Simulation summary

formula; space group; functional; enthalpy of formation [eV/atom]
Nb3Mo2; I4/mmm; LDA; -0.12